crystal; case; method; remark; initial-state Ga 1s binding-energy shift (relative to its element's mean in the defect-free film) [eV]; initial-state Ga 1s binding-energy shift (relative to the same atom without the defect) [eV]
a-InGaZnO4; "Ga atom (bonded to 4 O; 3.74 Å from the defect) at an O vacancy (charge 0; the missing O was bonded to 1 Ga and 3 Zn; nearest metals Ga at 1.5 Å, Zn at 1.5 Å, Zn at 2.6 Å, Zn at 2.7 Å and Ga at 3.6 Å)"; r²SCAN; "not checked against measurements; a learned potential made the glass; with the core hole its sign may differ"; -0.15; -0.11